DFT results

Ta2Pd3 in I4/mmm by r2SCAN+SOC → D(E) averaged from about 0.4 eV below to about 0.4 eV above EF 0.658 states/eV per atom
B2 MnPd by BLYP → D(E) averaged from about 0.4 eV below to about 0.4 eV above EF 0.702 states/eV per atom, maximum spin magnetic moment on a single atom 3.701 μ_B [experimental value: MnPd (CuAuI type, P4/mmm): ordered moment 4.4 μB (for Mn, 298 K, neutron diffraction)]
BaSr4Ca4 in I4/mmm, La substituting for Sr, 1 in 12 by DFT-HSE06 → D(E) averaged from about 0.4 eV below to about 0.4 eV above EF 1.032 states/eV per atom
WMoRuIr in Pmmm, neutral Ru-on-Mo antisite, 32-atom cell by DFT-r2SCAN → D(E) averaged from about 0.4 eV below to about 0.4 eV above EF 0.724 states/eV per atom
MgRh2Si in P4/mmm by DFT-HSE06 → D(E) averaged from about 0.4 eV below to about 0.4 eV above EF 0.278 states/eV per atom
IrSn2 in Fm-3m by r2SCAN+SOC → D(E) averaged from about 0.4 eV below to about 0.4 eV above EF 0.396 states/eV per atom
α-Li2IrO3 in C2/m, Hf substituting for Ir, 1 in 6 by DFT-PBEsol → D(E) averaged from about 0.4 eV below to about 0.4 eV above EF 0.360 states/eV per atom
Hf2NbMo3 in R-3m by DFT-PBEsol → D(E) averaged from about 0.4 eV below to about 0.4 eV above EF 0.704 states/eV per atom
InSbS2 in R-3m by AM05 → D(E) averaged from about 0.4 eV below to about 0.4 eV above EF 0.175 states/eV per atom
ZrTi2WC4 in C2/m by TPSS → D(E) averaged from about 0.4 eV below to about 0.4 eV above EF 0.313 states/eV per atom
Ta2RhC in R-3m, neutral C-site vacancy (V_{C}), 28-site supercell by DFT-r2SCAN → D(E) averaged from about 0.4 eV below to about 0.4 eV above EF 0.600 states/eV per atom
BaMg2InGa in I4mm, neutral C interstitial, 25-atom cell by DFT-HSE06 → D(E) averaged from about 0.4 eV below to about 0.4 eV above EF 0.413 states/eV per atom